Calculated properties

Calculations on Li2HfO3 in C2/c with r2SCAN meta-GGA yield a net magnetic moment μ of 0.00 μ_B/atom.